formula, case, functional, remark, ⁷⁵As nuclear quadrupole coupling constant [MHz], spin density integrated over the atom's Voronoi cell [electrons]
gallium arsenide (GaAs), "H in an interstitial position next to Se incorporated on the As sublattice, charge +1, spin 1/2, about C3v symmetry, nucleus: As with 4 Ga at 2.42 to 2.46 Å, 3.63 Å from the atom with the most spin, mean of 3 alike", PBEsol on HSE06 geometries, this charge is never the stable one, 11.5, 0.010